Calculated properties

| crystal | case | method | remark | ¹⁷O quadrupolar coupling constant C_Q [MHz] |
|---|---|---|---|---|
| InGaZnO4 in the amorphous phase | O atom (bonded to 1 In and 3 Zn; 3.52 Å from the defect) at an O vacancy holding one H (charge -1; as H on metal; the missing O was bonded to 1 In, 1 Ga and 1 Zn; nearest metals In at 1.6 Å, Ga at 1.7 Å, Zn at 2.5 Å, Zn at 2.7 Å and Ga at 3.7 Å) | HSE06 on r²SCAN geometries | such values missed their lab check; a learned potential made the glass; metals trap two of the electrons, and in HSE06 such forms are almost never as stable as charge +1 | 1.54 |